## amorphous Al2O3 with 7.2 OH per nm², MoCl5 adsorbed on a full inhibitor layer of phenylphosphonic acid (bound by PhPO3H2 + OH* → PC6H6O3* + H2O; 3.6 per nm²), 1.11 nm² cell
rev-vdW-DF2//r2SCAN+rVV10 results
remark: not checked against measurements; includes a rearrangement of the surface; one patch of a glass that a learned potential made; the slab has a lower form
adsorption energy for molecular (undissociated) adsorption, negative if favorable: -0.83 eV

## bare tungsten(110), HfCl4 adsorbed on a full inhibitor layer of butanal (bound by butanal → C4H7O* + ½ H2; 4.0 per nm²), 1.48 nm² of surface per supercell
r2SCAN+rVV10 results
remark: not checked against measurements
adsorption energy for molecular (undissociated) adsorption, negative if favorable: -0.46 eV

## NH2/NH-terminated amorphous Si3N4 (4.3 NH2/nm², 4.3 NH/nm²), H2O adsorbed on a full inhibitor layer of 2,2,6,6-tetramethyl-3,5-heptanedione (enol) (bound by Hthd + NH2* → C11H19O2* + NH3; 1.7 per nm²), 1.16 nm² of surface per supercell
r2SCAN+rVV10 results
remark: this method missed its lab check on layers' densities and losses; one patch of a glass that a learned potential made; the slab has a lower form
adsorption energy for molecular (undissociated) adsorption, negative if favorable: -0.39 eV

## Si0.5Ge0.5(100) terminated with OH on the Si atom and H on the Ge atom of every dimer, on alternate sides of the row, tetrakis(dimethylamido)hafnium adsorbed, 1.22 nm² of surface per supercell
ωB97M-V//r2SCAN+rVV10 results
remark: not checked against measurements; one random arrangement of the alloy
adsorption energy for molecular (undissociated) adsorption, negative if favorable: -1.21 eV

## bare copper(111), Mo(C6H6)2 adsorbed, 0.88 nm² of surface per supercell
RPBE//r2SCAN+rVV10 results
remark: not checked against measurements; a structure isn't fully relaxed
adsorption energy for molecular (undissociated) adsorption, negative if favorable: -0.06 eV

## hydroxylated m-ZrO2(-111) surface (4.5 bridging OH/nm²), tetrakis(dimethylamido)hafnium adsorbed on a full inhibitor layer of acetylacetone (enol) (bound by Hacac + OH* → C5H7O2* + H2O; 3.0 per nm²), less one molecule per cell,, 1.33 nm² of surface per supercell
r2SCAN+rVV10 results
remark: not checked against measurements; the reference layer relaxed to a lower form
adsorption energy for molecular (undissociated) adsorption, negative if favorable: -1.00 eV

## hydroxylated hexagonal La2O3(0001) (10.0 OH/nm²), bis(ethylcyclopentadienyl)ruthenium adsorbed, 1.20 nm² of surface per supercell
rev-vdW-DF2//r2SCAN+rVV10 results
remark: not checked against measurements; the slab has a lower form; the surface has many forms, and lower ones may exist
adsorption energy for molecular (undissociated) adsorption, negative if favorable: -0.81 eV

## amorphous HfO2 with 6.7 OH/nm², tetrakis(dimethylamido)hafnium adsorbed on a full inhibitor layer of isopropanol (bound by iPrOH + OH* → C3H7O* + H2O; 5.0 per nm²), less one molecule per cell,, 1.19 nm² of surface per supercell
HSE06-D3(BJ)//r2SCAN+rVV10 results
remark: not checked against measurements; one patch of a glass that a learned potential made
adsorption energy for molecular (undissociated) adsorption, negative if favorable: -0.75 eV

## amorphous Ta2O5 with 4.7 OH/nm², tetrakis(dimethylamido)hafnium adsorbed on a full inhibitor layer of bis(dimethylamino)dimethylsilane (bound by SiMe2(NMe2)2 + H* → SiC4H12N* + C2H7N; 3.1 per nm²), 1.27 nm² of surface per supercell
r2SCAN+rVV10 results
remark: not checked against measurements; one patch of a glass that a learned potential made; the slab has a lower form
adsorption energy for molecular (undissociated) adsorption, negative if favorable: -0.72 eV

## clean (100)-oriented TiN surface, trimethylindium adsorbed on a full inhibitor layer of aniline (bound by aniline → C6H6N* + ½ H2; 4.5 per nm²), less one molecule per cell,, 1.78 nm² of surface per supercell
optB88-vdW//r2SCAN+rVV10 results
remark: not checked against measurements
adsorption energy for molecular (undissociated) adsorption, negative if favorable: -1.06 eV

## α-cristobalite SiO2(101) with 4.9 OCH3 per nm², HfCl4 adsorbed, 1.63 nm² cell
rev-vdW-DF2//r2SCAN+rVV10 results
remark: not checked against measurements
adsorption energy for molecular (undissociated) adsorption, negative if favorable: -0.74 eV

## disordered RuO2 layer on Ru(0001), with 3.8 OH per nm² (a model of ruthenium's native oxide), carrying the product of WF6 → WF5* + F* (with further changes of bonds), H2 adsorbed, 1.57 nm² of surface per supercell
optB88-vdW//r2SCAN+rVV10 results
remark: not checked against measurements; its electronic state is in doubt; one patch of a glass that a learned potential made; the precursor's own reaction is doubtful
adsorption energy for molecular (undissociated) adsorption, negative if favorable: -0.10 eV

## amorphous WO3 slab with a surface OH density of 4.1 per nm², modeling the native oxide on tungsten, H2O adsorbed on a full inhibitor layer of ethanol (bound by EtOH + OH* → C2H5O* + H2O; 3.4 per nm²), 1.46 nm² of surface per supercell
r2SCAN+rVV10 results
remark: this method missed its lab check on layers' densities and losses; one patch of a glass that a learned potential made
adsorption energy for molecular (undissociated) adsorption, negative if favorable: -0.62 eV

## θ-TaN(0001), with a full layer of NH in the places of the next N, MoO2Cl2 adsorbed, 0.89 nm² of surface per supercell
optB88-vdW//r2SCAN+rVV10 results
remark: not checked against measurements; crowded by its periodic images; its electronic state is in doubt; the adsorbed molecule is an ion
adsorption energy for molecular (undissociated) adsorption, negative if favorable: -0.82 eV

## clean (110)-oriented NiAl surface, HfCl4 adsorbed on a full inhibitor layer of butanethiol (bound by BuSH → C4H9S* + ½ H2; 6.5 per nm²), 0.92 nm² of surface per supercell
r2SCAN+rVV10 results
remark: not checked against measurements
adsorption energy for molecular (undissociated) adsorption, negative if favorable: -0.33 eV

## bare Ru(0001), bis(cyclopentadienyl)dimethylhafnium adsorbed on a full inhibitor layer of trimethoxy(propyl)silane (bound by Si(nPr)(OMe)3 → SiC6H15O3* + ½ H2; 1.9 per nm²), less one molecule per cell,, 1.57 nm² cell
rev-vdW-DF2//r2SCAN+rVV10 results
remark: not checked against measurements
adsorption energy for molecular (undissociated) adsorption, negative if favorable: -1.33 eV

## bare rhodium(111), MoO2Cl2 adsorbed on a full inhibitor layer of aniline (bound by aniline → C6H6N* + ½ H2; 3.0 per nm²), less one molecule per cell,, 0.99 nm² of surface per supercell
r2SCAN+rVV10 results
remark: not checked against measurements; r2SCAN+rVV10's magnetism here may be an artefact
adsorption energy for molecular (undissociated) adsorption, negative if favorable: -2.77 eV

## bare platinum(111), H2O adsorbed on a full inhibitor layer of acetylacetone (enol) (bound by Hacac → C5H7O2* + ½ H2; 2.4 per nm²), 1.67 nm² of surface per supercell
RPBE//r2SCAN+rVV10 results
remark: r2SCAN+rVV10 missed its lab check on layers' densities and losses
adsorption energy for molecular (undissociated) adsorption, negative if favorable: 0.16 eV

## bare iridium(111), MoCl5 adsorbed on a full inhibitor layer of (dimethylamino)trimethylsilane (bound by SiMe3(NMe2) → SiC5H14N* + ½ H2; 1.9 per nm²), 1.59 nm² of surface per supercell
r2SCAN+rVV10 results
remark: not checked against measurements; it binds more strongly between the inhibitors; the adsorbed precursor is ionized, so this holds only at about one per cell
adsorption energy for molecular (undissociated) adsorption, negative if favorable: -1.84 eV

## Si(100)-(2×1):OH,H (one pair per dimer, OH confined to one side of the dimer row), bis(cyclopentadienyl)ruthenium adsorbed, 1.18 nm² of surface per supercell
ωB97M-V//r2SCAN+rVV10 results
remark: not checked against measurements
adsorption energy for molecular (undissociated) adsorption, negative if favorable: -0.91 eV

## bare molybdenum(110), bis(acetylacetonato)dicarbonylruthenium adsorbed, 1.54 nm² of surface per supercell
r2SCAN+rVV10 results
remark: the adsorbed molecule has a nearly broken bond
adsorption energy for molecular (undissociated) adsorption, negative if favorable: -5.57 eV

## amorphous TiO2 with 4.1 OH per nm², carrying the product of O-H* + Mo(cht)(CO)3 → O-Mo(CO)3(cht·H)*, H2 adsorbed, 1.46 nm² cell
r2SCAN+rVV10 results
remark: not checked against measurements; one patch of a glass that a learned potential made
adsorption energy for molecular (undissociated) adsorption, negative if favorable: -0.13 eV

## hydroxylated wurtzite ZnO(0001), with 5.6 bridging OH per nm², bis(ethylcyclopentadienyl)ruthenium adsorbed on a full inhibitor layer of aniline (bound by aniline + OH* → C6H6N* + H2O; 4.9 per nm²), 1.44 nm² cell
HSE06-D3(BJ)//r2SCAN+rVV10 results
remark: not checked against measurements; the polar slab has an unscreened field
adsorption energy for molecular (undissociated) adsorption, negative if favorable: -0.81 eV